Computed values

[vdW-DF-cx] chalcopyrite ZnSnP2 (110) surface, 4.0 Å film: conduction band minimum below the vacuum level = 4.18 eV [experiment: ZnSnP2 (chalcopyrite, I-42d): electron affinity = 4.25 eV]
[r2SCAN meta-GGA] trigonal CdHgTe2 (11-20) surface (P3m1, trigonal), 4.6 Å film: conduction band minimum below the vacuum level = 3.38 eV
[DFT-LDA] CdHgAsI (R3m), (11-20) surface, 8.9 Å film: conduction band minimum below the vacuum level = 4.06 eV
[DFT-LDA] α-MgCl2, freestanding sheet, 1 layer: conduction band minimum below the vacuum level = 2.51 eV
[r2SCAN meta-GGA] ZrSSe, freestanding sheet: conduction band minimum below the vacuum level = 5.27 eV
[GGA-PBEsol] rock-salt CsCl (Fm-3m), (110) surface, 7.3 Å film: conduction band minimum below the vacuum level = 1.35 eV
[GGA-PBE] tetragonal Sr2ZrTiO6 (100) surface (I4/m, tetragonal), 11.2 Å film: conduction band minimum below the vacuum level = 3.23 eV
[GGA-PBEsol] wurtzite CdSe (10-10) surface (P63mc, hexagonal), 15.2 Å film: conduction band minimum below the vacuum level = 4.78 eV [experiment: CdSe (P63mc): electron affinity = 4.95 eV (approximate value)]
[HSE06@PBE] 3R-WS2 (R3m), sheet, 1 layer: conduction band minimum below the vacuum level = 3.54 eV
[HSE06@PBE] trigonal Cs2PtC2 (11-20) surface (P-3m1, trigonal), 8.6 Å film: conduction band minimum below the vacuum level = 1.46 eV
[GGA-PBE] trigonal PtSeTe (11-20) surface (P3m1, trigonal), 3.9 Å film: conduction band minimum below the vacuum level = 3.93 eV
[PBE0@PBE] KCl (001) surface, 15.6 Å film: conduction band minimum below the vacuum level = 0.61 eV [experiment: KCl (Fm-3m): electron affinity = 0.4 eV]
[PBE0@PBE] orthorhombic NaBiSSe (100) surface (Pmn21, orthorhombic), 4.2 Å film: conduction band minimum below the vacuum level = 2.47 eV
[GGA-PBE] TlVC2 (R3m), (11-20) surface, 3.5 Å film: conduction band minimum below the vacuum level = 3.80 eV
[DFT-LDA] Ba2SnO4, thin (001)-oriented layer, about 13 Å thick, with Sr for the outermost Ba: conduction band minimum below the vacuum level = 2.03 eV
[GGA-PBEsol] monoclinic NiWO4 (001) surface, 4.9 Å film: conduction band minimum below the vacuum level = 6.04 eV